Computed values

When interstitial F in rhombohedral Cs$_2$LiAl$_3$F$_{12}$ (No. 166) is calculated with r2SCAN with HSE06 band edges, the (+/0) donor level above the valence band is 1.72 eV, the (+/0) donor level below the conduction band is 7.89 eV, the (0/-) acceptor level above the valence band is 2.86 eV and the (0/-) acceptor level below the conduction band is 6.76 eV.